Computed values

When an O monovacancy (V_O) in cassiterite (tin(IV) oxide) (charge +1, spin 1/2, about C2v symmetry, nucleus: Sn with 6 O at 2.05 to 2.08 Å, 3.78 Å from the atom with the most spin, mean of 2 alike) is calculated with PBEsol on HSE06 geometries (remark: the isotropic part lacks core polarization), the isotropic ¹¹⁹Sn hyperfine coupling constant A_iso is -290 MHz and the axial hyperfine parameter b(¹¹⁹Sn) in A∥ = a + 2b is 0.04 MHz.